DFT results

Q: What does r2SCAN give for Ca2BiSb2 (Immm) (-2.4% biaxial strain in the (100) plane) (remark: without LO-TO splitting)?
A: The highest optical phonon frequency at Γ is 196 1/cm.

Task: estimate the rVV10 result for SnSeS4 (P2/m).
Answer: conduction-band effective mass 0.32 mₑ

Q: What does rMS-RPBEl give for ordered LaIn0.5Ga0.5 (Fm-3m)?
A: The average volume per atom is 29 Å3/atom.

Task: estimate the PET-OMAD-S (machine-learned potential) result for KIrS2 (R3m).
Answer: frequency of the lowest Γ-point optical mode (negative values denote imaginary frequencies) 105.3 1/cm, κl,avg (300 K) 16.04 W/m·K, basal-plane (⊥ c) lattice thermal conductivity at T = 300 K 22.76 W/m·K, lattice thermal conductivity κL along c at 300 K 2.589 W/m·K and isotropic average of the lattice thermal conductivity tensor at 300 K in the absence of isotopic disorder 16.45 W/m·K

Q: What does HSE06 give for WAlB4 (P6/mmm)?
A: The average volume per atom is 9 Å3/atom.

Task: estimate the r2SCAN result for Y2SiSe (P4/mmm).
Answer: average volume per atom 24 Å3/atom

Q: What does r²SCAN+D3(BJ)-ATM give for SrAg2Ga (R-3m) (-1.6% uniaxial strain along [1-100])?
A: The D(E) averaged from about 0.2 eV below to about 0.2 eV above EF is 0.465 states/eV per atom, the Fermi-surface average of vF is 7.064 10⁵ m/s, the strain energy Es is 1.691 meV atom⁻¹ and the uniaxial tensile stress (negative in compression) is -1.405 GPa.

Q: What does PET-MAD-S 1.6 (machine-learned potential) give for BaAsF (Cmcm) (remark: without LO-TO splitting)?
A: The highest optical phonon frequency at Γ is 242 1/cm.